Calculated properties

RuCl2(CO)3(ads) → RuCl(CO)3(ads) + Cl(ads) on Ru(0001) at a NH precoverage of 7.9 nm⁻², 1.02 nm² cell by harmonic transition-state theory on optB88-vdW//rev-vdW-DF2 (remark: the same calculation in rev-vdW-DF2 missed its lab check on clean surfaces' barriers; the layer rearranges into a higher form than its reference, and a lower one may exist; the barrier may be too high, as the path starts above the reactants' lowest state; may be too fast, as any rise to the separated fragments isn't counted) → log10 of the forward rate constant in s⁻¹ (200 °C) 6.1, log10 of the forward rate constant in s⁻¹ (300 °C) 7.3, log10 of the forward rate constant in s⁻¹ (400 °C) 8.2
the reaction CHOH* → COH* + H* on Al/Cu-terminated η2-CuAl(001) (axes b < c < a) by harmonic transition-state theory on rev-vdW-DF2 (remark: this method missed its lab check on barriers) → log10 of the forward rate constant in s⁻¹ (200 °C) -1.7, log10 of the forward rate constant in s⁻¹ (300 °C) 1.0, log10 of the forward rate constant in s⁻¹ (400 °C) 2.9, log10 of the backward rate constant in s⁻¹ (300 °C, per site at unit coverages) 8.0
NH3* dissociation into NH2* and H* on Si-terminated TaSi2(10-12) with 7.9 preadsorbed N atoms per nm², 1.53 nm² cell by harmonic transition-state theory on r2SCAN+rVV10//rev-vdW-DF2 (remark: the same calculation in rev-vdW-DF2 missed its lab check on clean surfaces' barriers; the surface itself rearranges; the barrier may be too high, as the path starts above the reactants' lowest state; the layer rearranges into a higher form than its reference, and a lower one may exist; the search may have missed a lower arrangement of the layer; may include a further rebuilding of the surface) → log10 of the forward rate constant in s⁻¹ (200 °C) -0.6, log10 of the forward rate constant in s⁻¹ (300 °C) 1.8, log10 of the forward rate constant in s⁻¹ (400 °C) 3.5, log10 of the backward rate constant in s⁻¹ (300 °C, per site at unit coverages) -8.5
reaction MoCp2* → Mo(cyclo[CCHCHCHCH])(Cp)* + H* on Si-terminated Mo3Si(110) by harmonic transition-state theory on rev-vdW-DF2 (remark: this method missed its lab check on barriers; an adsorbate's ring lies on the surface, and has nearly left its metal) → log10 of the forward rate constant in s⁻¹ (200 °C) 10.1, log10 of the forward rate constant in s⁻¹ (300 °C) 10.7, log10 of the forward rate constant in s⁻¹ (400 °C) 11.2
SiI3OCH(CH2N(CH3)2)(CH3)(ads) → SiI2OCH(CH2N(CH3)2)(CH3)(ads) + I(ads) on NiSi(010) with Ni/Si termination (axes b < a < c) by harmonic transition-state theory on r2SCAN+rVV10//rev-vdW-DF2 (remark: the same calculation in rev-vdW-DF2 missed its lab check on barriers; the surface itself rearranges; it probably has a faster way to split) → log10 of the forward rate constant in s⁻¹ (200 °C) 9.5, log10 of the forward rate constant in s⁻¹ (300 °C) 10.1, log10 of the forward rate constant in s⁻¹ (400 °C) 10.5, log10 of the backward rate constant in s⁻¹ (300 °C, per site at unit coverages) -7.1
AlH2(CH3)* → AlH(CH3)* + H* on D0₂₃-ZrAl3(110), Al-terminated by harmonic transition-state theory on r2SCAN+rVV10//rev-vdW-DF2 (remark: the same calculation in rev-vdW-DF2 missed its lab check on barriers) → log10 of the forward rate constant in s⁻¹ (200 °C) 9.8, log10 of the forward rate constant in s⁻¹ (300 °C) 10.5, log10 of the forward rate constant in s⁻¹ (400 °C) 11.0, log10 of the backward rate constant in s⁻¹ (300 °C, per site at unit coverages) 11.5, log10 of the reaction probability per collision from the gas (300 °C) 0.0
reaction HfCpN* + H* → HfN* + CpH* on Hf/N-terminated HfN(100) by harmonic transition-state theory on RPBE//rev-vdW-DF2 (remark: the saddle is only one stage's, and another may be higher; DFT didn't follow the whole path) → log10 of the forward rate constant in s⁻¹ (200 °C, per site at unit coverages) -11.9, log10 of the forward rate constant in s⁻¹ (300 °C, per site at unit coverages) -7.6, log10 of the forward rate constant in s⁻¹ (400 °C, per site at unit coverages) -4.7, log10 of the backward rate constant in s⁻¹ (300 °C, per site at unit coverages) 6.5
elementary step Ti(CH3)Cl3* → Ti(CH2)Cl3* + H* on the H-precovered (17.1 per nm²) Al-terminated Al3Ti(110) surface, 1.4 nm² cell by harmonic transition-state theory on RPBE//rev-vdW-DF2 (remark: the search may have missed a lower arrangement of the layer; a lower path may have been missed; may be too fast, as any rise to the separated fragments isn't counted) → log10 of the forward rate constant in s⁻¹ (200 °C) -2.6, log10 of the forward rate constant in s⁻¹ (300 °C) 0.0, log10 of the forward rate constant in s⁻¹ (400 °C) 1.8
H abstraction from CH3CH(CH3)OH* forming CH3CH(CH3)O* and H* on Ir(111) functionalized with 3.1 acac per nm², 1.61 nm² cell, acac: acetylacetonate by harmonic transition-state theory on r2SCAN+rVV10//rev-vdW-DF2 (remark: the same calculation in rev-vdW-DF2 missed its lab check on clean surfaces' barriers; the layer has a lower arrangement that the search missed; the search may have missed a lower arrangement of the layer; may be too fast, as any rise to the separated fragments isn't counted) → log10 of the forward rate constant in s⁻¹ (200 °C) 3.5, log10 of the forward rate constant in s⁻¹ (300 °C) 5.1, log10 of the forward rate constant in s⁻¹ (400 °C) 6.2, log10 of the reaction probability per collision from the gas (300 °C, if the layer doesn't block it) -6.4
the reaction H2O* + I* → HI* + OH* on Si/Ti-terminated Ti5Si3(0001) by harmonic transition-state theory on optB88-vdW//rev-vdW-DF2 (remark: the same calculation in rev-vdW-DF2 missed its lab check on barriers; the program warned about an electronic state; only an estimate, as no saddle converged) → log10 of the forward rate constant in s⁻¹ (200 °C, per site at unit coverages) -0.5, log10 of the forward rate constant in s⁻¹ (300 °C, per site at unit coverages) 1.8, log10 of the forward rate constant in s⁻¹ (400 °C, per site at unit coverages) 3.5, log10 of the backward rate constant in s⁻¹ (300 °C, per site at unit coverages) 6.6
AlH2(acac)* → AlH2* + acac* on Co(0001), acac: acetylacetonate by harmonic transition-state theory on RPBE//rev-vdW-DF2 (remark: the path may rise further; only an estimate, as no saddle converged; a reactant or product has no intact minimum; the reactant is unbound in this method, so this means little) → log10 of the forward rate constant in s⁻¹ (200 °C) 1.7, log10 of the forward rate constant in s⁻¹ (300 °C) 3.5, log10 of the forward rate constant in s⁻¹ (400 °C) 4.7
the reaction Rh(Cp)* → Rh* + (Cp)* on Rh(100) by harmonic transition-state theory on RPBE//rev-vdW-DF2 → log10 of the forward rate constant in s⁻¹ (200 °C) -1.1, log10 of the forward rate constant in s⁻¹ (300 °C) 1.1, log10 of the forward rate constant in s⁻¹ (400 °C) 2.7, log10 of the backward rate constant in s⁻¹ (300 °C, per site at unit coverages) 2.5
SiH2Cl2(ads) → SiHCl2(ads) + H(ads) on WSi2(112) (tetragonal, Si termination, O precoverage 14.5 nm⁻²), 1.24 nm² cell by harmonic transition-state theory on rev-vdW-DF2 (remark: this method missed its lab check on clean surfaces' barriers; the surface itself rearranges; it may split as it lands; the layer has a lower arrangement that the search missed; the barrier may be too high, as the path starts above the reactants' lowest state; the layer rearranges into a higher form than its reference, and a lower one may exist; may include a further rebuilding of the surface) → log10 of the forward rate constant in s⁻¹ (200 °C) -14.2, log10 of the forward rate constant in s⁻¹ (300 °C) -9.5, log10 of the forward rate constant in s⁻¹ (400 °C) -6.3
Al(acac)(CH3)(ads) → Al(CH3)(ads) + acac(ads) on Mo(111), acac: acetylacetonate by harmonic transition-state theory on RPBE//rev-vdW-DF2 → log10 of the forward rate constant in s⁻¹ (200 °C) -0.9, log10 of the forward rate constant in s⁻¹ (300 °C) 1.8, log10 of the forward rate constant in s⁻¹ (400 °C) 3.7, log10 of the backward rate constant in s⁻¹ (300 °C, per site at unit coverages) 2.9
elementary step SiBr4* + * → SiBr3* + Br* on Mo5Si3(110) with Si termination by harmonic transition-state theory on RPBE//rev-vdW-DF2 (remark: the reactant is unbound in this method, so this means little) → log10 of the forward rate constant in s⁻¹ (200 °C) 7.9, log10 of the forward rate constant in s⁻¹ (300 °C) 8.8, log10 of the forward rate constant in s⁻¹ (400 °C) 9.4
decomposition of chemisorbed or physisorbed PF3 to surface-bound PF2 and F on Al/Ru-terminated RuAl(110) by harmonic transition-state theory on rev-vdW-DF2 (remark: this method missed its lab check on barriers) → log10 of the forward rate constant in s⁻¹ (200 °C) 6.7, log10 of the forward rate constant in s⁻¹ (300 °C) 7.8, log10 of the forward rate constant in s⁻¹ (400 °C) 8.6, log10 of the backward rate constant in s⁻¹ (300 °C, per site at unit coverages) 2.9, log10 of the reaction probability per collision from the gas (300 °C) 0.0